First-principles data

With r²SCAN+D3(BJ)-ATM, we obtain for neutral Rh_Mg in MgZrRhAl (No. 216) (32-atom simulation cell) a net magnetic moment of the simulation cell (spin only) of 1 μ_B and a highest spin moment of any atom of 0.448 μ_B.
With DFT-HSE06, we obtain for the FePd3Cu (001) surface (No. 63) (7.7-Å-thick slab) (remark: doubtful: it includes the strain energy of another functional's geometry) a specific surface energy of 1.56 J/m².
With DFT-PBEsol, we obtain for W2Mo2NbCrC6 (No. 8) (remark: doubtful: it relaxed to a cell whose proportions differ from the given one's by over 8%) a bulk modulus B of 361 GPa.
With DFT-r2SCAN, we obtain for NbV2C (No. 63) an average volume per atom of 11.8 Å³/atom.
With DFT-r2SCAN, we obtain for CuGa2Te4 (No. 121) a density of states N(E) averaged over approximately E_F ± 0.2 eV of 0.477 states/eV per atom.
Calculations on the Ta5Fe (110) surface (No. 123) (6.7-Å-thick slab) with HISS (remark: doubtful) yield a work function of 4.78 eV.
With DFT-HSE06, we obtain for the Hf2CN4 (11-20) surface (No. 164) (3.5-Å-thick slab) an electron affinity (EA) of 2.77 eV.
With DFT-r2SCAN, we obtain for Cd6S5Se (No. 5) a lattice parameter along the a axis of 13.24 Å, a length of lattice vector b of 5.918 Å and a cell parameter along the c axis of 8.373 Å.
With PBEsol+SOC, we obtain for the UCu2Ge2 (100) surface (No. 139) (6.0-Å-thick slab) a magnetic moment of 0.50 μ_B/atom.
Calculations on HgGaTeI (No. 156) with rVV10 yield an average electron effective mass of 0.13 mₑ.
Calculations on BaTa2Se2S4 (Cm) with vdW-DF3-opt1 yield a theoretical band gap of 1.02 eV.
Calculations on neutral Zn_Br in a sheet of ZnBr2 (36-atom simulation cell) with DFT (LDA) (remark: doubtful) yield an electron affinity (EA) of 4.82 eV.
Calculations on neutral v_Mo in W7Mo (No. 166) (32-atom simulation cell) with r²SCAN+D3(BJ)+SOC (remark: doubtful) yield a density of states N(E) averaged over approximately E_F ± 0.4 eV of 0.401 states/eV per atom.
Calculations on the YZn2Ga (10-10) surface (No. 194) (7.4-Å-thick slab) with DFT-r2SCAN yield a specific surface energy of 1.38 J/m².
With HSE06+D3(BJ), we obtain for Ga_Sn in ZrSnS3Se (No. 31) (1 in every 4 substituted) (remark: doubtful: it includes the strain energy of another functional's geometry) a substitutional energy of 0.80 eV.
Calculations on a (001) film of Ag2In (about 12 Å thick ({0001} on the underlying hexagonal axes), with Ga for the outermost In) with DFT-PBEsol yield a density of states N(E) averaged over approximately E_F ± 0.2 eV of 0.258 states/eV per atom.
Calculations on the Hf3RhCo2 (101) surface (No. 123) (11.9-Å-thick slab) with DFT-PBEsol yield a magnetic moment of 0.07 μ_B/atom.
With DFT-r2SCAN, we obtain for neutral Cd_i in Cd4ZnS4Te (No. 44) (30-atom simulation cell) a maximum atomic displacement in the host lattice of 0.192 Å.
With PBEsol+D3(BJ)-ATM, we obtain for the U2Pt2In (100) surface (No. 127) (7.7-Å-thick slab) (remark: not the ground state) a work function of 3.45 eV.
Calculations on Ca4Mn5CuNi2As8 (No. 42) with DFT-PBEsol yield a density of states N(E) averaged over approximately E_F ± 0.4 eV of 0.759 states/eV per atom, a DOS spin polarization near E_F of -38.42 %, a highest spin moment of any atom of 3.171 μ_B and an alloy formation enthalpy from the P-4m2 parent compounds Ca2Cu3NiAs4 and Ca2Mn3NiAs4 of -13.35 meV atom⁻¹.
Calculations on C substituting for N (site 2 of 2) in Mg3MoN3 (Cmcm) (1 in 12) with DFT-r2SCAN (remark: doubtful: the cells may differ in a second way, such as a distortion that only some of them made, so their differences needn't come from the stated change) yield a lattice parameter along the a axis of 7.814 Å, a length of lattice vector b of 10.05 Å, a cell parameter along the c axis of 4.493 Å, a doped-site bond distance d_avg, averaged over the 6 nearest neighbours of 2.238 Å and a relative change in mean atomic volume of 9.043 %.
With vdW-DF2, we obtain for Cr_V in V2Ir9Zn (No. 123) (1 in every 8 substituted) (remark: doubtful: it includes the strain energy of another functional's geometry) a substitutional energy of 1.16 eV.
With PBEsol+DMFT, we obtain for the (11-20) surface of TiZnGa (P63/mmc) (4.2 Å film) a long-time d-shell moment in the paramagnet (maximum over sites) of 0.411 μ_B, a largest instantaneous d-electron local moment of 1.725 μ_B and an effective mass enhancement of 1.283.
With DFT-r2SCAN, we obtain for Co2NiCu5 (No. 25) a density of states N(E) averaged over approximately E_F ± 0.4 eV of 0.618 states/eV per atom, a DOS spin polarization near E_F of -35.54 % and a highest spin moment of any atom of 1.919 μ_B.